r²SCAN predicts that N_O near the SiO₂/GaN polar-face interfaces (1.3 Å into the amorphous SiO2 from interface 1, the Ga face, (0001), of GaN against SiO2, at a site bonded to 1 Ga + 1 Si) (remark: one site in one model; the same calculation in HSE06 missed its lab check) has an effective correlation energy U (charge 0) of 1.07 eV.

r²SCAN predicts that a near-interface V_Si at SiO₂/4H-SiC(11-20) (2.3 Å into the 4H-SiC from interface 1, at a site bonded to 4 C) (remark: one site in one model; the same calculation in HSE06 missed its lab check) has an effective correlation energy U (charge -3) of 0.58 eV.

r²SCAN gives interstitial O near the SiO₂/Si₀.₅Ge₀.₅(001) interface, with the Si₀.₅Ge₀.₅ strained to Si (0.1 Å into the Si0.5Ge0.5 from interface 1, bonded to 2 Si at charge 0, bonded to 2 Si at charge -2) (remark: one site in one model; its rebonding leaves an atom further out short of a bond; the same calculation in HSE06 missed its lab check) an effective correlation energy U (charge -1) of -2.57 eV.